{"formula": "gas-phase reaction NbO(OtBu)3 → NbO(OH)(OtBu)2 + Me2C=CH2", "xc": "CCSD(T)//PBE0-D3(BJ)", "remark": "not checked against measurements", "reaction enthalpy ΔH_r at T = 298 K [kJ/mol]": 78.7}